DFT results

Compound	Case	Theory	Remark	Bond length O-Mo [Å]	Height above the adsorbate-free surface's top heavy atom [Å]
bare bixbyite In2O3(111)	O atom (bonded to Mo) of intact adsorbed MoO2Cl2, coverage 0.56 per nm²	r2SCAN+rVV10	at best metastable, as a reacted form is lower	1.67	2.1